First-principles data

- amorphous Al2O3 film surface with an areal OH density of 7.2/nm², MoO2Cl2 adsorbed on a full inhibitor layer of CF3COOH (bound by CF3COOH + OH* → C2O2F3* + H2O; 3.6 per nm²), 1.11 nm² supercell, gas pressure 10 Pa: transition-state theory on r2SCAN+rVV10 (remark: not checked against measurements; one patch of a glass that a learned potential made; the slab has a lower form; with estimated vibrations) log10 of the equilibrium fractional coverage by the intact molecule, ignoring reactions (400 °C) -7.8